- a-Na2Si2O5, reaction Na-O + NH3 → Na-NH2 + H-O of one molecule with one Na-O bond, lowest located in a site search for this bond type: r2SCAN on r2SCAN+rVV10 geometries (remark: the same calculation in r2SCAN+rVV10 missed its lab check on reaction energies; a learned potential made the glass; the search is unsure in glasses with a metal; includes a lasting rearrangement of the glass) reaction energy (from the free gas and the empty glass, negative if favourable) 0.38 eV
- interstitial-type O defect near the boundary of non-crystalline HfO2 on non-crystalline InGa3Zn2O8, site 2.5 Å deep on the a-HfO2 side of interface 1, coordination 2 Hf + 1 O for q = +2, 3 Hf + 1 Zn for q = -2: HISS (remark: one site in one model; shallow levels aren't counted; includes a wider rearrangement of the stack; the defect moves or rebonds away from this site; its depth differs with its charge) stable charge with the Fermi level at the VBM of amorphous InGa3Zn2O8 2 e, stable charge with the Fermi level at the CBM of amorphous InGa3Zn2O8 -2 e